Simulation summary

zirconium disulphide (ZrS$_{2}$) (space group Pca2$_{1}$), uniaxial strain ε = +1.5% along [100] | GFN1-xTB (tight binding) | theoretical E$_{gap}$ 0.7 eV [observed: unstrained ZrS2 (P-3m1): band gap = 1.82 eV]